crystal	space group	system	functional	remark	result
dissociation of [Ru(C2H7O7P2)(H2O)5]²⁺ into [Ru(C2H6O7P2)(H2O)4]⁺, H2O and H⁺ in water	-	ligand, in any protonation state: 1-hydroxyethane-1,1-diphosphonate	ωB97M-V/SMD//B3LYP-D4 with no outer waters and a literature proton hydration energy	this method missed its lab check; the method's mean absolute error on like measurements is 4.1 log units	pKa at 25 °C -9.0; standard Gibbs energy of reaction at 25 °C -51.1 kJ/mol
Rh(cyclo[CCHCHCHCH])(C2H4)2 adsorbed on Al/Rh-terminated RhAl(110)	-	-	rev-vdW-DF2	-	shortest bond from adsorbate Rh to surface Al 2.43 Å; shortest bond from adsorbate Rh to surface Rh 2.86 Å; shortest bond from adsorbate C to surface Al 2.14 Å; shortest bond from adsorbate C to surface Rh 2.38 Å; longest Rh-C bond length within the adsorbate 2.26 Å; longest C-C bond length within the adsorbate 1.45 Å
amorphous indium gallium zinc oxide with an atomic ratio of In:Ga:Zn = 3:2:1	-	O vacancy holding one H (charge 0; as H on metal; the missing O was bonded to 2 In and 1 Ga; nearest metals Ga at 1.9 Å, In at 2.0 Å, In at 2.3 Å, Ga at 3.3 Å and Zn at 3.4 Å)	DFT (r2SCAN)	not checked against measurements; a learned potential made the glass; it may ionize in a larger cell; this form is never the stable one in HSE06	standard deviation of the whole ESR pattern from In, Ga and H hyperfine splittings 123.1 mT; standard deviation of the whole ESR pattern from In, Ga and H hyperfine splittings (without the nucleus that adds most) 26.5 mT; participation ratio of the spin (as a share of a cell of about 170 atoms) 0.031
free pair of neutral manganese and rhenium atoms	-	for the lowest state found, signed by the polarity of the rhenium end	scalar-relativistic r2SCAN	-	dipole moment (0.7 Å apart) -0.71 D; dipole moment (0.8 Å apart) -0.62 D; dipole moment (0.9 Å apart) -0.50 D; dipole moment (1 Å apart) -0.44 D; dipole moment (1.1 Å apart) -0.91 D; dipole moment (1.2 Å apart) -0.09 D
TaNi2TeSe	No. 62	relaxed using the r2SCAN functional, b the shortest axis and c the longest	r2SCAN + Boltzmann transport with a constant mean free path	this method missed its lab check; without dispersion, so weakly bound layers or chains may lie too far apart; a component's sign depends on the scattering that is assumed; so anisotropic that a polycrystal's value can lie far from the mean; numerically unsure, as it hardly conducts in one direction	ordinary weak-field Hall coefficient at 295 K (negative if electron-like) (field along a) 4.46 ×10⁻¹⁰ m³/C; ordinary weak-field Hall coefficient at 295 K (negative if electron-like) (field along b) 0.780 ×10⁻¹⁰ m³/C; ordinary weak-field Hall coefficient at 295 K (negative if electron-like) (field along c) 5.64 ×10⁻¹⁰ m³/C; ordinary weak-field Hall coefficient at 295 K (negative if electron-like) (averaged over directions) 3.63 ×10⁻¹⁰ m³/C
HCHO adsorbed on the (0001) face of β-Si3N4 carrying 6.0 × 10¹⁴ cm⁻² NH2 and 6.0 × 10¹⁴ cm⁻² NH	-	coverage 0.67 per nm², reacted: CH4NO (with NH2 from the surface, on Si)	r2SCAN+rVV10	not checked against measurements; other products may be lower	reactive adsorption energy from the gas (negative if exothermic) -1.31 eV
pristine (-111) facet of m-HfO2	-	one impact of a neutral 15 eV Ar atom, incident along the normal, on a line that passes 0.80 Å from O 1.2 Å below the top and 1.59 Å from Hf 1.2 Å below the top, slab at 0 K, at the moment of the greatest force on the projectile	RPBE on r2SCAN geometries	not checked against measurements; one trajectory, not a mean	potential energy (relative to the slab at rest and the projectile far away) 9.75 eV
H-transfer step from adsorbed CHCCHCHCC to the Mo(111) surface, CHCCHCHCC* → CCCHCHCC* + H*	-	-	rev-vdW-DF2	-	C-H distance in the transition state (breaking bond) 1.52 Å; magnitude of the transition state's imaginary frequency (rigid slab) 1024 cm-1; net Bader charge on the adsorbate in the transition state -3.05 e; zero-point correction to the forward barrier -0.12 eV
non-polar orthorhombic (Pbcn) HfO2 with Ce on 6.25% of the cation sites	-	clamped to the polar phase's (111) plane at +3% biaxial strain, in its own lowest orientation, one quasi-random Hf30Ce2O64 cell	HSE06 on r2SCAN+rVV10 geometries	not checked against measurements	theoretical band gap (counting any defect levels) 4.2 eV
α-cristobalite SiO2(101) with 4.9 single silanols per nm²	-	C atom (in C4H12NO3Si; bonded to 3 H and N; one of 2 alike) of the adsorbed product of the step O-SiMe2(NMe2)* + O3 → O-SiMe(NMe2)(CH2-OOOH)* (earlier: SiMe2(NMe2)2 binds at O-H and loses NMe2 as HNMe2), coverage 0.61 per nm²	r2SCAN ΔSCF on r2SCAN+rVV10 geometries	not checked against measurements; the product may have lower forms	core-level C 1s binding-energy shift (relative to C bonded to 3 H and N in gaseous SiMe2(NMe2)2) 0.19 eV; initial-state part of the C 1s shift (relative to C bonded to 3 H and N in gaseous SiMe2(NMe2)2) 0.82 eV; final-state (screening) part of the C 1s shift (relative to C bonded to 3 H and N in gaseous SiMe2(NMe2)2) -0.63 eV
gas-phase reaction Ti(N(CH3)2)4 → Ti(CH3NCH2)(N(CH3)2)2 + HN(CH3)2	-	-	rev-vdW-DF2//PBE0-D3(BJ)	not checked against measurements	reaction enthalpy at 298 K 206.5 kJ/mol
3C-SiC	-	substitutional As impurity at the C site, charge +1, defect conc. 1E20 cm-3, w/o free-carrier scattering	r2SCAN + T-matrix and Boltzmann transport	this method missed its lab check on dopants that give free carriers; may not be converged in the phonon mesh	lattice thermal conductivity at 300 K (with only the defect's mass change) 236 W/(m K)
amorphous Al2O3 with 7.2 OH per nm²	-	reaction O-H* + MoCl5 → O-MoCl4* + HCl at a full inhibitor layer of dichlorodimethylsilane (bound by SiMe2Cl2 + H* → SiC2H6Cl* + HCl; 3.6 per nm²), 1.11 nm² cell, gas at 10 Pa	transition-state theory on rev-vdW-DF2//r2SCAN+rVV10	not checked against measurements; from a constrained structure, not a true saddle; one patch of a glass that a learned potential made; the slab has a lower form; with estimated vibrations	log10 of the rate constant of the reaction from the adsorbed state in s⁻¹ (400 °C) -24.9
gas-phase ion-pair formation e⁻ + Zr(MeCp) → Zr⁺ + MeCp⁻ + e⁻	-	-	ωB97M-V//ωB97X-D3(BJ)	not checked against measurements; a ground state's spin is unsure; an atom's spin-orbit lowering may be too small	thermochemical threshold energy at 0 K 8.84 eV
the reaction C2H5* + O* → CH3CH* + OH* on Ni(111)	-	-	r2SCAN+rVV10//rev-vdW-DF2	the same calculation in rev-vdW-DF2 missed its lab check	activation barrier from the separately adsorbed reactants 1.16 eV
bare Rh(111) slab	-	Si atom (bonded to 3 N, and to 2 Rh of the surface) of intact adsorbed SiH(NMe2)3, adsorbate coverage of 1.01 per nm²	PBEsol ΔSCF on r2SCAN+rVV10 geometries	its lab check passed, but had no case like this; partly dissociated, with a bond stretched by over 18%; at best metastable, as a reacted form is lower	core-level Si 2p3/2 binding energy (from the Fermi level, calibrated to one measured line) 100.35 eV
AlN	No. 186	ordered alloy formed by replacing 1 out of every 8 Al atoms with Mg, wurtzite phase, neutral Al7MgN8 cell with P3m1 symmetry	RPBE	-	mean lattice constant a (of the host's cell) 3.177 Å; mean lattice constant c (of the host's cell) 5.105 Å
Si(O)H + Br channel of gas-phase Si(O)HBr dissociation	-	-	B2GP-PLYP-D3(BJ)//ωB97X-D3(BJ)	not checked against measurements	bond dissociation energy at 0 K 3.70 eV
Zr(NMe2)4 adsorbed on Si(111), with one H on each top Si atom	-	adsorbed without dissociation, 0.87/nm²	r2SCAN+rVV10	-	net Bader charge on the adsorbate 0.00 e; vacuum level shift on adsorption -0.18 eV
tungstenite (WS2)	No. 194	As at an interstitial site	hybrid DFT (HSE06)	a lower state may be missing; a charge may not be stable; this method missed its lab check	transition level above valence band (+2/+1) 0.30 eV; transition level below conduction band (+2/+1) 1.29 eV
Ru(PF2)(PF3)2(ads) → Ru(PF2)(PF3)(ads) + PF3(ads) on Ru(0001)	-	-	rev-vdW-DF2	an earlier saddle may be higher	Ru-F distance in the transition state (breaking bond) 2.85 Å; magnitude of the transition state's imaginary frequency (rigid slab) 84 cm-1; net Bader charge on the adsorbate in the transition state -0.27 e; zero-point correction to the forward barrier -0.02 eV
Si vacancy with added 2 H near the interface of Si3N4 on Si(001)	-	distance from interface 1 into the Si: 3.8 Å	hybrid DFT (HSE06)	one site in one model; one charge is only metastable; this method missed its lab check	transition level above valence band of Si (-1/-2) 1.29 eV
SiMe3(NMe2) adsorbed on bare anatase TiO2(101)	-	adsorbed without dissociation, 0.86/nm²	rev-vdW-DF2//r2SCAN+rVV10	not checked against measurements	adsorption energy (negative if bound) -1.02 eV
(101) symmetric tilt grain boundary about the [010] axis in θ-CuAl2, with Cl replacing Cu	-	4.34 solute atoms/nm²	r2SCAN + Landauer transport	this method missed its lab check on pure metals' clean boundaries; a lower structure of the clean boundary exists; the solute changed the boundary's structure	specific resistance added to the clean boundary's 0.289 fΩ m²; specific resistance 0.959 fΩ m²; mean electron reflection probability 48.4 %; Landauer conductance per area 0.5047 ×10¹⁵ S/m²
Ta-capped fcc Rh(100) (thin cap, melt-quenched)	-	26 atoms/nm² layer, averaged over 2 samples, 116 Å² surface cell	r2SCAN + Boltzmann transport	this method missed its lab check; a learned potential made the layer; so thin a layer can crystallize, which makes the result depend on the cell	diffuseness 1 - p of electron scattering (share of drift momentum lost, 0 if specular) 0.749; added resistivity times thickness per surface of a thick film 4.99 μΩ cm nm
Si3H8* → SiH3SiH2SiH2* + H* step on ruthenium/silicon-terminated CsCl-type RuSi(110)	-	-	rev-vdW-DF2	this method missed its lab check; an adsorbate has partly split; the surface itself rearranges; it probably has a faster way to split	activation barrier from the adsorbed reactant 0.74 eV
fluorine substituting for oxygen in amorphous indium zinc oxide with In:Zn = 2:1	-	at an O site originally bonded to Zn at 1.87 Å, In at 2.04 Å, Zn at 2.05 Å	HSE06 (relaxed in HSE06)	a learned potential made the glass; not checked against measurements; one site in one model	reaction energy of filling the O vacancy (negative if favourable) (from ½F2, charge 0 when empty and +1 when filled, Fermi level at the conduction band minimum) -4.02 eV; reaction energy of filling the O vacancy (negative if favourable) (from ½F2, charge +2 when empty and +1 when filled, Fermi level at the conduction band minimum) -4.92 eV
lutetium-doped HfO2, monoclinic P21/c polymorph, 6.25% cation-site substitution, 1.56% of O sites vacant as compensation	-	fully relaxed, single Hf30Lu2O63 SQS	DFT (LDA)	not checked against measurements	theoretical band gap (counting any defect levels) 3.5 eV
clean Ge(001)-2×1, strained by −3.0% in its plane	-	neutral As atom on Ge's site, 1.20 nm² cell	HSE06-D3(BJ)//r2SCAN+rVV10	r2SCAN+rVV10 missed its lab check	segregation energy from the ninth atomic layer to the top atomic layer (negative if favourable) -1.23 eV; segregation energy from the ninth atomic layer to the second atomic layer (negative if favourable) -0.58 eV; segregation energy from the ninth atomic layer to the third atomic layer (between the dimer rows) (negative if favourable) -0.25 eV; segregation energy from the ninth atomic layer to the third atomic layer (under a dimer row) (negative if favourable) -0.56 eV; segregation energy from the ninth atomic layer to the fourth atomic layer (between the dimer rows) (negative if favourable) -0.26 eV; segregation energy from the ninth atomic layer to the fourth atomic layer (under a dimer row) (negative if favourable) -0.48 eV
gas-phase dissociative ionization e⁻ + SiMe2Ph → SiMePh⁺ + CH3 + 2 e⁻	-	-	ωB97M-V//ωB97X-D3(BJ)	not checked against measurements	thermochemical threshold energy at 0 K 10.00 eV
LaIrP	No. 109	crystal structure from r2SCAN	HSE06 + Boltzmann transport with a constant relaxation time	the same calculation in r2SCAN missed its lab check on Hall coefficients for a constant mean free path; a component's sign depends on the scattering that is assumed	ordinary weak-field Hall coefficient at 295 K (negative if electron-like) (field along a) 1.17 ×10⁻¹⁰ m³/C; ordinary weak-field Hall coefficient at 295 K (negative if electron-like) (field along c) -0.410 ×10⁻¹⁰ m³/C; ordinary weak-field Hall coefficient at 295 K (negative if electron-like) (averaged over directions) 0.641 ×10⁻¹⁰ m³/C
the gas-phase dissociative ionization e⁻ + BiPh → Bi⁺ + Ph + 2 e⁻	-	-	CCSD(T)//ωB97X-D3(BJ)	not checked against measurements; an atom's spin-orbit lowering may be too small	thermochemical threshold energy at 0 K 9.48 eV